First-principles data

Compound  Symmetry  Theory  Result
Li4AgAu3O4  C2/m  RS-DDH  calculated band gap 1.6 eV
CuAgAl2O4  I-4  vdW-DF2  volume 13 Å³ per atom